Task: estimate the DFT (PBEsol) result for Hf₀.₅Zr₀.₅O₂ in the orthorhombic Pbcn structure with 12.5% Si substitution on the cation sublattice (unstressed, disorder represented by a single Hf₁₄Zr₁₄Si₄O₆₄ quasirandom cell) (remark: not checked against measurements).
Answer: energy relative to the antipolar Pbca phase -71.0 meV per formula unit

Task: estimate the r²SCAN+rVV10 result for Si-doped tetragonal ZrO₂ (P42/nmc) with 9.38% of the cation sites substituted (unstressed, disorder represented by a single Zr₂₉Si₃O₆₄ quasirandom cell) (remark: this method missed its lab check).
Answer: energy relative to the antipolar Pbca phase -115.6 meV per formula unit

Task: estimate the DFT (PBEsol) result for tetragonal (P42/nmc) HfO2 with Si on 12.5% of the cation sites, with the dopants filling adjacent cation planes in turn, normal to the polar phase's c axis (stress-free, Hf28Si4O64 cell) (remark: the same calculation in r2SCAN+rVV10 missed its lab check; the tetragonal cell is distorted, and is tetragonal only on average).
Answer: energy relative to the antipolar Pbca phase -116.8 meV per formula unit

Q: What does DFT (PBEsol) give for tetragonal ZrO₂ in P42/nmc with Si on 12.5% of cation sites, dopants filling adjacent cation planes in sequence, normal to b of the polar phase (relaxed lattice, Zr₂₈Si₄O₆₄ simulation cell) (remark: the same calculation in r2SCAN+rVV10 missed its lab check)?
A: The energy relative to the antipolar Pbca phase is -158.5 meV per formula unit.